Calculated properties

1. gaseous Ru(NMe2)⁺, quintet, cation of: (dimethylamido)ruthenium: r2SCAN-D4//ωB97X-D3(BJ) (remark: the singlet is spin-contaminated, so the true gap may differ much; a ground state's spin is unsure) E(singlet) − E(quintet) 0.24 eV
2. gaseous Mo(C2H4)(CO), name: carbonyl(ethylene)molybdenum: B2GP-PLYP-D3(BJ)//ωB97X-D3(BJ) (remark: a ground state's spin is unsure) E(singlet) − E(quintet) -0.19 eV, triplet–quintet electronic energy gap, E(triplet) − E(quintet) 0.13 eV
3. gaseous IrS⁺, quintet, cation of: iridium monosulfide: r2SCAN-D4//ωB97X-D3(BJ) (remark: the singlet is spin-contaminated, so the true gap may differ much) E(singlet) − E(quintet) 0.45 eV
4. gaseous RuF5⁻, quintet, anion of: ruthenium pentafluoride: r2SCAN-D4//ωB97X-D3(BJ) (remark: the singlet is spin-contaminated, so the true gap may differ much; a ground state's spin is unsure) E(singlet) − E(quintet) 0.67 eV